Calculated properties

According to DFT (PBEsol), TlCu2Bi [Pmmn] has a θ_D from elastic constants of 202.2 K. According to HSE06 hybrid DFT, MnTa2 [I4/mmm, tetragonal] has a θ_D from elastic constants of 399.1 K. According to DFT (PBEsol), Ta3ZrC4 [Pmmm] has a θ_D from elastic constants of 617.9 K. At the HSE06 hybrid DFT level, AuCu2La [P4/mmm, tetragonal] shows a θ_D from elastic constants of 125.7 K. At the DFT (PBEsol) level, CGeSc2 [R3m, rhombohedral] shows a θ_D from elastic constants of 501.0 K. According to DFT (PBEsol), Al5As2P2Sb [I-4m2, tetragonal] has a θ_D from elastic constants of 393.6 K. At the DFT (PBEsol) level, Rh2Ru4TaW [C2/m, monoclinic] shows a θ_D from elastic constants of 457.6 K. According to DFT (PBEsol), BaGe4Ni2Ru2Sr [C222, orthorhombic] has a θ_D from elastic constants of 312.8 K.